Calculated properties

compound & symmetry & system & theory & remark & result \\
\hline
monoclinic HfO2 & P21/c & N on O's site next to interstitial H, on the O site with 3 Hf neighbours at a mean 2.08 Å, net spin 0 μB at charge +2 and 1 μB at charge +1 & HISS & a lower electronic state was found; one charge is never the lowest (negative U); such values missed their lab check & reorganization energy in charge state +2, from the optimized geometry of charge state +1 3.62 eV; reorganization energy in charge state +1, from the optimized geometry of charge state +2 3.88 eV \\
a-InGaZnO (In:Ga:Zn = 3:1:2) & - & O atom (bonded to 1 In, 1 Ga and 2 Zn; 2.78 Å from the defect) at an O vacancy (charge 0; the missing O was bonded to 1 In and 3 Zn; nearest metals In at 1.7 Å, Zn at 2.0 Å, Zn at 2.3 Å, Zn at 2.5 Å and Zn at 3.4 Å) & r2SCAN meta-GGA & such values missed their lab check; a learned potential made the glass; it may ionize in a larger cell & ¹⁷O quadrupolar coupling constant C_Q 2.76 MHz; asymmetry parameter η of the electric field gradient tensor 0.30 \\
Si & - & Ta_{Si} defect, q = +1, with off-site relaxation of the tantalum atom & HSE06 hybrid DFT & from a small supercell, whose images affect the defect strongly & d(Ta–Si) for the 3 closest Si neighboring Ta or its starting site 2.45 angstrom; Ta–Si bond-stretching force constant k (3 closest Si among the neighbours of Ta and of its original site) 11.4 eV/Å²; interatomic distance between Ta and the 4th nearest of the silicon atoms neighboring it or its starting position 2.76 angstrom; Ta–Si stretching force constant for the 4th nearest Si among the neighbors of Ta and of its initial site 3.5 eV/Å² \\
F/Al(111) with 14.5 F atoms nm⁻² adsorbed on the originally clean surface & - & removal of one surface atom as AlF(g), simulation cell with a 0.83 nm² cross-section parallel to the surface & rev-vdW-DF2//r²SCAN+rVV10 & not checked against measurements; a rebuilt layer, which a real surface needn't reach; an upper bound & lowest-energy removal cost among the sites examined, any ligands taken off the surface 2.28 eV \\